First-principles data

[HSE06+BSE] wurtzite BeO (space group P6₃mc, hexagonal): binding energy E_b of the lowest-energy direct exciton = 0.664 eV, energy of the first bright exciton = 8.920 eV, index of refraction at 589 nm (excitons included) = 1.791 [lab value: exciton binding energy 175 meV (wurtzite), refractive index 1.719 (hexagonal, 293 K)]
[DFT (LDA)] Cd₃ZnSeTe₃ (space group Pmm2, orthorhombic): wavenumber of the lowest-lying optical phonon at the Brillouin zone centre (negative if imaginary) = 29.88 cm^-1
[HSEsol] Pd5Cd (space group P2/m): cell volume per atom = 15 Å^3/atom
[DFT (r2SCAN)] BiO₂ (space group C2/c, monoclinic), +3% [001] uniaxial strain, lateral dimensions fixed: energy relative to the unstrained structure = 6.665 meV per atom, stress along the uniaxial loading direction (positive for tension) = 4.876 GPa
[HSE06+BSE] BaZnBO3F (space group P-6): binding energy E_b of the lowest-energy direct exciton = 0.598 eV, energy of the first bright exciton = 5.446 eV, index of refraction at 589 nm (excitons included) = 1.780
[optB88-vdW] Hf₂OSe (space group R3m, rhombohedral): cell volume per atom = 15 Å^3/atom
[PET-OMat-S+D3(BJ) (machine-learned potential)] stannite CdCu₂GeSe₄ (space group I4̄2m, tetragonal): cell volume per atom = 23 Å^3/atom
[MACE-MPA-0 (machine-learned potential)] AlRh₂B₂ (space group I4/mmm, tetragonal): cell volume per atom = 11 Å^3/atom
[PET-MAD-S 1.6 (machine-learned potential)] CdZn3S2Se2 (space group Pm): Voigt–Reuss–Hill shear modulus = 26.09 GPa, Young's modulus (Voigt–Reuss–Hill average) = 68.87 GPa, ν_H = 0.320, polycrystalline longitudinal elastic wave velocity v_l = 4.489 km/s, polycrystalline transverse sound velocity = 2.310 km/s, Θ_D (elastic) = 272.7 K
[DFT-PBEsol] Mg₂Si₂PSbAs₂ (space group C2, monoclinic), biaxial ε_∥ = +1.5%, (001) plane (remark: doubtful): static relative permittivity = 13
[DFT (r2SCAN)] GaAl₃As₃Bi (space group Pmm2, orthorhombic): wavenumber of the lowest-lying optical phonon at the Brillouin zone centre (negative if imaginary) = 50.49 cm^-1, mean phonon thermal conductivity κ_ph at a temperature of 300 K = 21.40 W/(m·K), average lattice thermal conductivity of the isotopically pure crystal at 300 K = 21.57 W/(m·K)
[DFT-PBEsol] Hg₂Ca (space group Imma, orthorhombic): cell volume per atom = 24 Å^3/atom
[r2SCAN-L] MoZrN₂ (space group P6̄, hexagonal): cell volume per atom = 12 Å^3/atom
[hybrid DFT (HSE06)] Hg₃MgS₂Te₂ (space group Amm2, orthorhombic): cell volume per atom = 30 Å^3/atom
[evGW@r2SCAN] GaCl₃ (space group P1̄, triclinic), under 3 GPa: computed E_g (direct) = 7.206 eV
[TM] TiHfSi (space group P4/nmm, tetragonal), +2.4% strain applied along the [110] axis: cell volume per atom = 17 Å^3/atom
[PET-OMAD-S (machine-learned potential)] CaAg2La (space group Fm-3m): Voigt–Reuss–Hill shear modulus = 18.35 GPa, Young's modulus (Voigt–Reuss–Hill average) = 48.79 GPa, C11 = 66.98 GPa, C12 = 38.00 GPa, C44 = 21.49 GPa, ν_H = 0.329
[DFT (r2SCAN)] Zn₂Cd₂CaTe₅ (space group R3m, rhombohedral), +1.5% [0001] uniaxial strain, lateral dimensions fixed (remark: without LO-TO splitting): highest-frequency Γ mode without LO–TO splitting = 226 cm^-1
[DFT (r2SCAN)] RuNb₂TiN₄ (space group P3̄m1, trigonal), constrained to the TiMo₂RuN₄ lattice: computed energy band gap = 0.0 eV
[GFN1-xTB (tight binding)] TlAl3P4 (space group P3m1): C44 = 24.63 GPa, ν_H = 0.285, polycrystalline longitudinal elastic wave velocity v_l = 5.259 km/s, polycrystalline transverse sound velocity = 2.884 km/s, Θ_D (elastic) = 333.6 K
[DFT (r2SCAN)] FeSi-type RuSi (space group P213), -3% biaxial strain in the (111) plane, other dimensions held (remark: without LO-TO splitting): highest-frequency Γ mode without LO–TO splitting = 487 cm^-1
[DFT (r2SCAN)] TiZrW₂N₄ (space group P3m1, trigonal): room-temperature resistivity = 71 μΩ cm
[DFT-PBEsol] LiMgBN2 (space group I-4m2): ΔH_f = -1.0 eV atom⁻¹
[DFT-PBEsol] ordered AlP₀.₆Sb₀.₄ (space group R3m, rhombohedral): cell volume per atom = 24 Å^3/atom